Simulation summary

[LDA] triclinic InGa5P3Sb3 (P1), neutral antisite indium on the antimony sublattice (site 3 of 3), pure-element reservoirs, 24-atom supercell (remark: doubtful: it includes the strain energy of another functional's geometry): defect formation energy = 0.89 eV
[r2SCAN] rhombohedral Mn4GaGe3 (R3), neutral manganese vacancy (next to 2 Ga, 5 Ge and 6 Mn), pure-element reservoirs, 32-atom supercell (remark: doubtful: it includes the strain energy of another functional's geometry): defect formation energy = 0.96 eV
[PBEsol] tetragonal Ge3Si5 (P-4m2), neutral silicon vacancy (next to 4 Si), supercell of 32 atoms, under germanium-rich conditions: defect formation energy = 3.26 eV
[r2SCAN] rhombohedral Zr2VCo3 (R-3m), neutral antisite vanadium on the zirconium sublattice, pure-element reservoirs, 24-atom supercell (remark: doubtful): defect formation energy = 0.54 eV
[PBEsol] cubic Mo3Cr (Pm-3n), neutral antisite molybdenum on the chromium sublattice, supercell of 32 atoms, under molybdenum-rich conditions: defect formation energy = 0.51 eV
[PBEsol] WPd6Zn (P4/mmm), neutral Pd-on-Zn antisite, 32-atom cell, from the pure elements: defect formation energy = 1.23 eV
[HSE06+D3(BJ)] monoclinic bismuth sulfobromide (BiSBr) (P21/m), neutral bismuth vacancy, pure-element reservoirs, 24-atom supercell (remark: doubtful: it includes the strain energy of another functional's geometry): defect formation energy = 3.43 eV
[r2SCAN+rVV10] tetragonal In3Al2Sb5 (I-4m2), neutral indium vacancy (site 1 of 2), pure-element reservoirs, 30-atom supercell (remark: doubtful: it includes the strain energy of another functional's geometry): defect formation energy = 2.86 eV
[MS1] PtAgF6 (R-3), neutral H interstitial, 32-atom cell, from the pure elements (remark: doubtful: it includes the strain energy of another functional's geometry): defect formation energy = -1.28 eV
[HSE06] tetragonal PdZn3 (I4/mmm), neutral antisite zinc on the palladium sublattice, supercell of 36 atoms, under zinc-rich conditions (remark: doubtful: it includes the strain energy of another functional's geometry): defect formation energy = 0.08 eV
[r2SCAN+rVV10] orthorhombic Ga3Al4As6Sb (Imm2), neutral aluminum interstitial, pure-element reservoirs, 28-atom supercell (remark: doubtful: it includes the strain energy of another functional's geometry): defect formation energy = 3.03 eV
[WC] Cd7HgS2Se6 (P3m1), neutral Hg-on-S antisite (next to 3 Cd and 1 Hg), 32-atom cell, from the pure elements (remark: doubtful: it includes the strain energy of another functional's geometry): defect formation energy = 3.43 eV
[LDA] MgZnBi, neutral zinc vacancy in a sheet, pure-element reservoirs, 24-atom supercell (remark: doubtful: it includes the strain energy of another functional's geometry): defect formation energy = -0.13 eV
[LDA] rhombohedral CdZn6Se7 (R3m), neutral zinc vacancy (site 3 of 6), pure-element reservoirs, 42-atom supercell (remark: doubtful: it includes the strain energy of another functional's geometry): defect formation energy = 3.31 eV
[HSE06] K2HfTaO6 (Fm-3m), neutral Hf vacancy, 40-atom cell, from the pure elements (remark: doubtful: it includes the strain energy of another functional's geometry): defect formation energy = 21.80 eV
[r2SCAN] Sr2H2BrI (P4mm), neutral I-on-Br antisite, 24-atom cell, from the pure elements: defect formation energy = 0.74 eV
[r2SCAN] tetragonal LaCu2F8 (I422), neutral xenon interstitial, pure-element reservoirs, 33-atom supercell (remark: doubtful: the cell isn't fully relaxed): defect formation energy = 0.98 eV
[HSE06] rhombohedral Ta2RuCoSi2 (R-3m), neutral hydrogen interstitial, pure-element reservoirs, 24-atom supercell (remark: doubtful: it includes the strain energy of another functional's geometry): defect formation energy = -0.31 eV
[HSE06] orthorhombic V2ReMoS8 (Pmm2), neutral hydrogen interstitial, pure-element reservoirs, 24-atom supercell (remark: doubtful: it includes the strain energy of another functional's geometry): defect formation energy = -0.10 eV
[r2SCAN] tetragonal Pd5AuIn4 (P4/mmm), neutral gold vacancy, pure-element reservoirs, 40-atom supercell: defect formation energy = 0.98 eV
[r2SCAN+D4] SiO2 (Pmma), neutral Si vacancy (site 2 of 2), 36-atom cell, Si-rich (remark: doubtful: it includes the strain energy of another functional's geometry): defect formation energy = 16.79 eV
[HSE06] trigonal K3ZrTa2O9 (P-3m1), neutral oxygen vacancy (next to 2 Ta), pure-element reservoirs, 30-atom supercell (remark: doubtful: it includes the strain energy of another functional's geometry): defect formation energy = -1.47 eV
[r2SCAN] rhombohedral Sc4PtZn2Ga (R-3m), neutral antisite zinc on the platinum sublattice, pure-element reservoirs, 32-atom supercell: defect formation energy = 1.92 eV
[r2SCAN+D3(BJ)] triclinic Ti2Sn2SSe7 (P1), neutral tin vacancy (next to 6 Se), pure-element reservoirs, 36-atom supercell (remark: doubtful: it includes the strain energy of another functional's geometry): defect formation energy = 2.62 eV